Simulation summary

Within r2SCAN on r2SCAN+rVV10 geometries, a surface Mo atom (bonded to H, O and 10 Mo; 1.2 Å below the adsorbate-free surface's top heavy atom) beside reacted HexSH (split into C6H13S (on Mo) and H (on Mo)) on O(2×1)/Mo(110) with threefold-hollow adsorption at θ_O = 0.5 (coverage 0.89 per nm²) (remark: other products may be lower) is found to have a ground-state partial charge on Mo from Bader analysis of 0.47 e and a QTAIM charge of Mo in the presence of the core hole, including the hole's charge of 0.01 e.